HSE06 gives orthorhombic BaPbMgF6 (Cmcm, orthorhombic) (remark: doubtful: the cell and its end members may not have kept one structure) an enthalpy of mixing ΔH_mix from the I4/mmm end members Ba2MgF6 and Pb2MgF6 of -19.12 meV/atom.